[r²SCAN on r²SCAN+rVV10 geometries] a free-standing (001) film of 6 cation layers cut from polar orthorhombic (Pca21) Hf0.5Zr0.5O2, polar axis c, Hf and Zr in alternate planes, 1×2 cell, with 2 × (OH⁻ added on the positive face and H⁺ added on the negative face), doped with 1 Ba for Hf and 1 O vacancy per 53 Å² cell, dopants in the middle layers (remark: not checked against measurements; includes a rearrangement of a face): Ba solution energy with rock-salt BaO as the Ba source and monoclinic HfO₂ as the sink = 0.433 eV per Ba
[PBEsol on r²SCAN+rVV10 geometries] isolated MgO(100) slab of 7 cation planes built from the B1 (Fm-3m) phase, p(3×3), clean surfaces, 1 Ba on Mg sites per 79 Å², dopants one cation layer below the surface (remark: not checked against measurements): solution energy (taking up rock-salt BaO and giving off rock-salt MgO) = 4.596 eV per Ba, ΔE_vac(doped) − ΔE_vac(undoped) with ΔE_vac taken as dopant-side face minus far face = -0.16 eV
[LDA on r²SCAN+rVV10 geometries] a free-standing (-111) film of 6 cation layers cut from monoclinic (P21/c) ZrO2, bare, doped with 1 Ba for Zr and 1 O vacancy per 44 Å² cell, dopants in the middle layers (remark: not checked against measurements): Ba solution energy with rock-salt BaO as the Ba source and monoclinic ZrO₂ as the sink = 1.572 eV per Ba, size of the change in the vacuum-level discontinuity caused by doping = 0.22 eV